Simulation summary

Formula & Space group & System & Method & Remark & Result \\
\hline
NiSi (nickel monosilicide) & #62 & unsupported nanowire of diameter 0.77 nm with its axis along [100], made, 20 atoms per unit cell, composition Ni$_{10}$Si$_{10}$, T = 300 K, transport along the wire axis & RPBE on rescaled r2SCAN geometries & not checked against measurements; partly reconstructed from the ideal cut & ballistic conductance 2.55 G₀; ballistic conductance per unit cross-sectional area 0.411 ×10¹⁵ S/m²; area-normalized ballistic conductance relative to bulk 0.645; CRTA conductivity divided by the bulk value at identical τ 0.195 \\
Ir (iridium) & #225 & unsupported nanowire of diameter 0.43 nm with its axis along [100], made, longitudinal transport at 300 K, 4 atoms per period & DFT-r2SCAN & not checked against measurements; magnetic here, unlike the bulk, perhaps spuriously; another spin state competes; a lower magnetic state may have been missed & ballistic conductance 2.92 G₀; ballistic conductance per unit cross-sectional area 1.53 ×10¹⁵ S/m²; area-normalized ballistic conductance relative to bulk 0.754; CRTA conductivity divided by the bulk value at identical τ 0.487; percentage of ballistic conductance carried by majority-spin electrons 34 % \\
WSi$_2$ (tungsten disilicide) & #139 & unsupported nanowire of diameter 0.44 nm with its axis along [001], made, 9 atoms per unit cell, composition W$_3$Si$_6$, T = 300 K, transport along the wire axis & DFT-r2SCAN & not checked against measurements; partly reconstructed from the ideal cut; magnetic here, unlike the bulk, perhaps spuriously; another spin state competes & ballistic conductance 1.50 G₀; ballistic conductance per unit cross-sectional area 0.750 ×10¹⁵ S/m²; area-normalized ballistic conductance relative to bulk 5.56; CRTA conductivity divided by the bulk value at identical τ 5.48; percentage of ballistic conductance carried by majority-spin electrons 33 % \\
Co (cobalt) & #194 & unsupported nanowire of diameter 0.56 nm with its axis along [10$\bar{1}$0], made, longitudinal transport at 300 K, 10 atoms per period & r2SCAN on rescaled PBEsol geometries & not checked against measurements; a lower magnetic state may have been missed & ballistic conductance for a Fermi level shift of -0.2 eV 3.56 G₀; ballistic conductance for a Fermi level shift of -0.1 eV 4.23 G₀; ballistic conductance for a Fermi level shift of +0.1 eV 4.23 G₀; ballistic conductance for a Fermi level shift of +0.2 eV 4.68 G₀ \\
W & Im-3m & free-standing 0.61 nm diameter [111] nanowire, 5 atoms per repeat, 300 K, current along the wire & PBEsol on rescaled r2SCAN geometries & not checked against measurements & ballistic conductance for a Fermi level shift of -0.2 eV 6.58 G₀; ballistic conductance for a Fermi level shift of -0.1 eV 6.79 G₀; ballistic conductance for a Fermi level shift of +0.1 eV 5.99 G₀; ballistic conductance for a Fermi level shift of +0.2 eV 5.91 G₀ \\
Ag & Fm-3m & free-standing 1.03 nm diameter [110] nanowire, 14 atoms per repeat, 300 K, current along the wire & RPBE on rescaled r2SCAN geometries & not checked against measurements & ballistic conductance 9.99 G₀; ballistic conductance per unit cross-sectional area 0.883 ×10¹⁵ S/m²; area-normalized ballistic conductance relative to bulk 1.02; CRTA conductivity divided by the bulk value at identical τ 0.996 \\
Ta (tantalum metal) & #229 & unsupported nanowire of diameter 0.44 nm with its axis along [110], made, longitudinal transport at 300 K, 4 atoms per period & PBEsol on rescaled r2SCAN geometries & not checked against measurements; run without spin, though it may be magnetic & ballistic conductance for a Fermi level shift of -0.2 eV 3.95 G₀; ballistic conductance for a Fermi level shift of -0.1 eV 3.99 G₀; ballistic conductance for a Fermi level shift of +0.1 eV 3.76 G₀; ballistic conductance for a Fermi level shift of +0.2 eV 3.61 G₀ \\
TaAs (tantalum arsenide) & #109 & unsupported nanowire of diameter 1.64 nm with its axis along [100], made, 42 atoms per unit cell, composition Ta$_{21}$As$_{21}$, T = 300 K, transport along the wire axis & DFT-r2SCAN & not checked against measurements; partly reconstructed from the ideal cut; magnetic here, unlike the bulk, perhaps spuriously; functionals differ widely on its moments; its moments gain little, and may vanish with more k-points; the k-mesh may miscount a channel & ballistic conductance for a Fermi level shift of -0.2 eV 4.06 G₀; ballistic conductance for a Fermi level shift of -0.1 eV 3.30 G₀; ballistic conductance for a Fermi level shift of +0.1 eV 4.63 G₀; ballistic conductance for a Fermi level shift of +0.2 eV 5.31 G₀ \\
Cu (copper) & #225 & unsupported nanowire of diameter 0.48 nm with its axis along [111], made, longitudinal transport at 300 K, 10 atoms per period & PBEsol on rescaled r2SCAN geometries & not checked against measurements; partly reconstructed from the ideal cut & ballistic conductance for a Fermi level shift of -0.2 eV 2.94 G₀; ballistic conductance for a Fermi level shift of -0.1 eV 2.99 G₀; ballistic conductance for a Fermi level shift of +0.1 eV 3.00 G₀; ballistic conductance for a Fermi level shift of +0.2 eV 2.97 G₀ \\
Ru (ruthenium metal) & #194 & unsupported nanowire of diameter 0.47 nm with its axis along [10$\bar{1}$0], made, longitudinal transport at 300 K, 6 atoms per period & DFT-r2SCAN & not checked against measurements; magnetic here, unlike the bulk, perhaps spuriously; another spin state competes; a lower magnetic state may have been missed & ballistic conductance 2.12 G₀; ballistic conductance per unit cross-sectional area 0.947 ×10¹⁵ S/m²; area-normalized ballistic conductance relative to bulk 0.674; CRTA conductivity divided by the bulk value at identical τ 0.358; percentage of ballistic conductance carried by majority-spin electrons 53 % \\
Rh (rhodium metal) & #225 & unsupported nanowire of diameter 0.98 nm with its axis along [100], made, longitudinal transport at 300 K, 21 atoms per period & DFT-r2SCAN & not checked against measurements; magnetic here, unlike the bulk, perhaps spuriously; functionals differ widely on its moments & ballistic conductance 11.0 G₀; ballistic conductance per unit cross-sectional area 1.12 ×10¹⁵ S/m²; area-normalized ballistic conductance relative to bulk 0.472; CRTA conductivity divided by the bulk value at identical τ 0.150; percentage of ballistic conductance from the spin channel that dominates transport 51 % \\
CoAl (cobalt aluminide) & #221 & unsupported nanowire of diameter 1.27 nm with its axis along [100], made, 32 atoms per unit cell, composition Al$_{16}$Co$_{16}$, T = 300 K, transport along the wire axis & DFT-PBEsol & not checked against measurements & ballistic conductance for a Fermi level shift of -0.2 eV 12.4 G₀; ballistic conductance for a Fermi level shift of -0.1 eV 10.6 G₀; ballistic conductance for a Fermi level shift of +0.1 eV 10.4 G₀; ballistic conductance for a Fermi level shift of +0.2 eV 11.9 G₀ \\